Calculated properties

| Formula | Symmetry | System | Theory | Remark | Result |
|---|---|---|---|---|---|
| the aqueous cleavage of the Si-B bond of SiF3-BH3⁻ (a cluster model of boron-doped silicon) by HF | - | 3 further explicit waters, etchant at 1 mol/L, associative path | DLPNO-CCSD(T)/CBS//B3LYP-D4 plus ωB97M-V/SMD solvation | this method missed its lab check; the change with temperature is unreliable | log10 of the pseudo-first-order Eyring rate constant per bond in s⁻¹ at 80 °C and 1 mol/L etchant -6.7 |
| gas-phase addition WOF4 + SiH3N(CH3)2 → W(N(CH3)2)(SiH3O)F4 | - | - | ωB97X-D3(BJ) | - | Hirshfeld charge of W in the first reactant 1.01 e; internuclear distance of the reacting Si–N bond in the second reactant 1.72 Å; BO_Mayer(Si–N) of the reacting bond in reactant 2 1.11; Hirshfeld charge of the silicon atom in the second reactant 0.34 e |
| Si(OH)₂F-OH(aq) hydrolysis via Si–O scission | - | 3 further explicit waters, in pure water, associative path | PBE0-D3(BJ)/SMD//B3LYP-D4 | this method missed its lab check; the change with temperature is unreliable | log10 of the pseudo-first-order Eyring rate constant per bond in s⁻¹ at 80 °C in pure water 3.5; log10 of the pseudo-first-order Eyring rate constant per bond in s⁻¹ at 160 °C in pure water 3.3 |
| corundum-type gallium sesquioxide | - | K substituting for Ga (KGa), in the growth that favours it most, with chemical potentials relative to the elements of -2.65 eV for K and -3.53 eV for Ga | r2SCAN with HSE06 band edges + a polaron self-interaction correction | not converged with the cell's size; not checked against measurements | formation energy E_f of the defect with charge -1 for a Fermi level at the top of the valence band 7.74 eV; formation energy for E_F in the middle of the band gap 5.42 eV |
| aqueous cleavage of the Si-H bond of Si(CH3)3-H (a cluster model of hydrogen-rich SiC or SiCO) by HF | - | 3 further explicit waters, etchant at 1 mol/L, direct path with no adduct | ωB97M-V/SMD//B3LYP-D4 | this method missed its lab check | Gibbs free energy of the reactant complex relative to the separated reactants at 25 °C 25.3 kJ mol⁻¹; Gibbs free energy of activation for Si–F bond formation, Si–H bond cleavage and 4 H transfers at 25 °C relative to the separated reactants 127.5 kJ mol⁻¹; ΔG_PC relative to isolated reactants (T = 25 °C) -78.3 kJ mol⁻¹ |
| Al₃Ti (titanium trialuminide) | I4/mmm, tetragonal | freestanding NW (wire axis ∥ [001], D = 0.75 nm), D022 structure, 24 atoms per repeat, as Al18Ti6 | r2SCAN | - | proportion of bulk bonds up to 3.24 Å long missing from the unrelaxed as-cut structure 36 %; undercoordinated atom fraction (as cut, before relaxation) 100 % |
| loss of one H atom from adsorbed H₂O to the Ir(100) surface, leaving OH* and H* | - | - | harmonic transition-state theory on rev-vdW-DF2 | this method missed its lab check on barriers | log10 k_f(200 °C) in s⁻¹ 6.1; log10 k_f(300 °C) in s⁻¹ 7.1; log10 k_f(400 °C) in s⁻¹ 7.8; lg(k_rev/s⁻¹) at 300 °C, site-normalised, unit coverages 3.8; log10 of the reactive sticking coefficient at 300 °C -3.3 |
| Pt adatom on freestanding pristine 1H-WSe₂ monolayer, biaxially stretched by 2% | - | - | HSE06+rVV10 on r2SCAN+rVV10 geometries | not checked against measurements; the top is a crossing of two electronic states | energy barrier for passing through the monolayer from the landing site 1.82 eV |